Computed values

crystal, symmetry, method, remark, B/G, longitudinal wave speed cL [km s⁻¹], transverse acoustic velocity [km s⁻¹], Debye sound velocity vD [km s⁻¹], Debye temperature (ΘD) [K], minimum phonon thermal conductivity [W/mK]
TiNbCP, P-6m2, r²SCAN, "metallic, and in good metals electrons carry most of the heat", 1.45, 8.47, 5.08, 5.62, 711, 1.9
Ni3Cu, P-6m2, r²SCAN, "metallic, and in good metals electrons carry most of the heat", 2.49, 5.73, 2.93, 3.29, 443, 1.3
Sr4Te2SeS, P2/m, r2SCAN+rVV10, -, 1.54, 4.18, 2.46, 2.73, 254, 0.49
BaMgPtAg, R3m, r²SCAN, "metallic, and in good metals electrons carry most of the heat", 2.05, 3.27, 1.78, 1.98, 199, 0.43
La2RhGe2, C2/m, r²SCAN, "metallic, and in good metals electrons carry most of the heat", 2.90, 3.95, 1.92, 2.16, 222, 0.52
C13H14O3, P-1, r2SCAN+rVV10, -, 2.15, 3.74, 2.00, 2.24, 323, 1.0
La8CuZn2, C2/m, r²SCAN, "metallic, and in good metals electrons carry most of the heat", 2.64, 2.84, 1.43, 1.60, 153, 0.33
BaNb4O5F, P4/mmm, r²SCAN, "metallic, and in good metals electrons carry most of the heat", 1.70, 6.84, 3.93, 4.36, 548, 1.5